Cs2AgSbTe4 (Fddd) was studied in r²SCAN, where its B_0 equals 9 GPa.

AgGaAl (F-43m) was studied in r²SCAN, where its B_0 equals 79 GPa.

Within r²SCAN+U, BaFe2O4 (barium monoferrite) (P63) is found to have a B_0 of 70 GPa.

MgPd5Te2 (I4/mmm) was studied in PBEsol, where its B_0 equals 48 GPa.

ordered Hf0.75Zr0.25N (P63/mmc) was studied in r²SCAN, where its B_0 equals 272 GPa.

Within r²SCAN+rVV10, BaCu2SnTe2Se2 (P3121) is found to have a B_0 of 43 GPa.

AlSi2C2N (P3m1) was studied in r²SCAN+rVV10, where its B_0 equals 222 GPa.

Within r²SCAN, AlBS3 (Cc) is found to have a B_0 of 53 GPa.

GdYH2O2 (Pmc21) was studied in r²SCAN, where its B_0 equals 121 GPa.

Within r²SCAN, ordered Ta0.5Nb0.5C (P63/mmc) is found to have a B_0 of 324 GPa.

Hf6O (P-31c) was studied in r²SCAN, where its B_0 equals 134 GPa.

Se8S (C2) was studied in r²SCAN+rVV10, where its B_0 equals 20 GPa.